DFT results

1. SnHgAg₂Te₄ in I4̄: r2SCAN+rVV10 formation energy -0.1 eV per atom
2. MgZnTe2 in P-4m2: HSEsol formation energy -0.8 eV per atom
3. Fe₁₇Ho₂C₃ in R3̄m: r2SCAN formation energy -0.1 eV per atom
4. Ti2ZnB2 in Cmmm: r2SCAN formation energy -0.8 eV per atom
5. BaHgS2 in Pmc21: r2SCAN formation energy -1.4 eV per atom
6. VPaO₅ in Pbcm: r2SCAN+U formation energy -3.2 eV per atom
7. SrPbO2 in P21/m: r2SCAN formation energy -2.1 eV per atom
8. Sc₂SiAs in Cmcm: r2SCAN formation energy -1.2 eV per atom
9. NbCuK₂Se₄ in Fddd: r2SCAN formation energy -1.1 eV per atom
10. Mg₃Sr₂H₁₀ in C2/m: r2SCAN formation energy -0.4 eV per atom
11. β-USi2 in P6/mmm: r2SCAN formation energy -0.4 eV per atom; vs measured: USi2 (phase not stated): formation enthalpy = -129.8 kJ/mol (298 K)
12. W₂Pr₂C₃ in C2/m: r2SCAN formation energy -0.2 eV per atom
13. HfV2O7 in Pa-3: r2SCAN+U formation energy -2.8 eV per atom
14. In₈Ba₈O₁₉ in Cm: r2SCAN formation energy -2.3 eV per atom
15. Ag2Hg3CdGa2S8 in P1: HSE06 formation energy -0.5 eV per atom
16. Cu2MgSiSe2S2 in C2: r2SCAN formation energy -0.7 eV per atom
17. Ta3C2 in P-3m1: r2SCAN formation energy -0.7 eV per atom
18. ScAuAl2 in Cmcm: r2SCAN formation energy -0.7 eV per atom
19. AlCuTe₂ in I4̄2d: HSE06 formation energy -0.5 eV per atom
20. CdBa₃O₄ in R3̄c: r2SCAN formation energy -2.3 eV per atom
21. AlGeTe₃ in P3̄1m: HSE06+D3 formation energy -0.3 eV per atom
22. hexagonal BaAl2O4 in P63: r2SCAN formation energy -3.3 eV per atom; vs measured: BaAl2O4 (hexagonal, P63): formation enthalpy = -2324.2 kJ/mol (298 K)
23. W3Al2Si4 in C2: r2SCAN formation energy -0.3 eV per atom
24. B2 ZnGd: r2SCAN formation energy -0.3 eV per atom